Computed values

hybrid DFT (HSE06) gives the (010) facet of Ca2AlBiO6 in P21/c (8.4 Å film) a VBM depth below vacuum of 6.8 eV. DFT (r2SCAN) predicts that the point defect Ge_{Al} in BaAl2Ti2O8 in P-3 (1 in 4) has a lattice constant a of 5.565 Å, a lattice constant c of 8.024 Å, a mean distance between the dopant and its 4 nearest neighbours of 1.762 Å and a relative change in mean atomic volume of 1.175 %.